Computed values

- VBr2·2H2O (C2/m): r²SCAN+U+rVV10 (remark: has imaginary modes) most negative phonon frequency -33 cm-1, ω_max 3678 cm-1, zone-center wavenumber νLO of the highest longitudinal mode 3678 cm-1
- As1 Bi1 Se2 Te1 (R3m), electron carriers: HSE06+SOC thermopower S with 1e+18 carriers/cm³ at 900 K -91 μV/K, thermopower S with 1e+19 carriers/cm³ at 900 K -190 μV/K, thermopower S with 1e+20 carriers/cm³ at 900 K -132 μV/K
- B6 Ba1 F2 O24 Si3 Y6 (P3m1), electron carriers: r²SCAN+SOC thermopower S with 1e+18 carriers/cm³ at 600 K -591 μV/K, thermopower S with 1e+19 carriers/cm³ at 600 K -394 μV/K, thermopower S with 1e+20 carriers/cm³ at 600 K -206 μV/K, thermopower S with 1e+21 carriers/cm³ at 600 K -67 μV/K
- Ag1 Ni2 O6 Te1 (P1), at 300 K: r²SCAN+U lattice thermal conductivity κL of an individual 100 nm crystallite along the a axis 4.0 W/(m K), b-axis κph within one 100 nm crystallite 3.6 W/(m K), intragrain lattice thermal conductivity along c for a grain size of 100 nm 3.7 W/(m K)
- niobium(III) oxide (C2/c), p-type transport: r²SCAN+SOC (remark: The undoped crystal's own electrons and holes change the coefficient by 10 μV/K or more up to 10²¹ per cm³ at 300 K, up to 10²¹ at 600 K and up to 10²¹ at 900 K, and the second set's often at heavier doping and lower temperature too. Those values, of which some even have their sign reversed, hang on the overlap, and on giving electrons and holes the same relaxation time. r2SCAN can close a real gap. HSE06 gives these bands no gap) thermopower S with 1e+18 carriers/cm³ at 300 K 2 μV/K, thermopower S with 1e+19 carriers/cm³ at 300 K 2 μV/K, thermopower S with 1e+20 carriers/cm³ at 300 K 1 μV/K, thermopower S with 1e+21 carriers/cm³ at 300 K -2 μV/K
- Bi2FePd3O8 (P-1): r²SCAN+U Bi RMS displacement per axis at 298 K 0.082 angstrom, Fe RMS displacement per axis at 298 K 0.075 angstrom, Pd RMS displacement per axis at 298 K 0.064 angstrom, O RMS displacement per axis at 298 K 0.079 angstrom
- Ca1 Mg2 Sn2 Sr1 (P3m1), electron carriers: HSE06+SOC thermopower S with 1e+18 carriers/cm³ at 300 K -24 μV/K, thermopower S with 1e+19 carriers/cm³ at 300 K -25 μV/K, thermopower S with 1e+20 carriers/cm³ at 300 K -26 μV/K, thermopower S with 1e+21 carriers/cm³ at 300 K -22 μV/K
- Ba2SrMoO6 (C2/m): r²SCAN energy above the convex hull 0.0 meV/atom, atomization energy per atom 5.72 eV atom⁻¹, D_calc 5.84 g/cm^3